Calculated properties

Formula & Space group & Theory & Remark & E$_f$ [eV per atom] \\
\hline
HgMgSeTe & R3m & PBEsol & - & -0.53 \\
HfZrB2 & P4/mmm & r2SCAN & - & -0.46 \\
cubic Ag$_2$CaGe & No. 225 & r2SCAN & - & -0.19 \\
rhombohedral Cd$_2$Pb$_3$S$_5$ & No. 166 & MACE-MPA-0 (machine-learned potential) & - & -0.52 \\
cubic Pb$_7$Se$_8$Sn & No. 225 & r2SCAN-L & - & -0.65 \\
Na2LiRhH6 & P-3m1 & PBEsol & - & -0.40 \\
cubic PdV$_3$ & No. 221 & AM05 & - & 0.01 \\
In6Al2Sb3As5 & R3m & SOGGA & - & -0.09 \\
orthorhombic Au$_2$HfRh$_6$ & No. 71 & PET-MAD-S 1.6 (machine-learned potential) & - & -0.25 \\
trigonal CGaMoTi & No. 164 & LDA & doubtful: it includes the strain energy of another functional's geometry & -0.53 \\
tetragonal Au$_4$Pb & No. 139 & r2SCAN & - & 0.20 \\
LaCuSe3 & R-3c & PBEsol & - & -1.02 \\